Compound  Symmetry  Method  Result
Ba2Mg3Al  R-3m  HSEsol  elastic tensor component C$_{33}$ 48.25 GPa; elastic tensor component C$_{44}$ 16.88 GPa; Poisson's ratio ν$_H$ in the Hill approximation 0.250; longitudinal sound speed in the polycrystalline material 3.823 km/s; transverse sound velocity v$_t$ of the polycrystalline aggregate 2.208 km/s; elastic-constant Debye temperature T$_D$ 232.8 K
Ti2SnS6  P-3m1  rVV10  elastic tensor component C$_{33}$ 41.37 GPa; elastic tensor component C$_{44}$ 9.90 GPa; Poisson's ratio ν$_H$ in the Hill approximation 0.252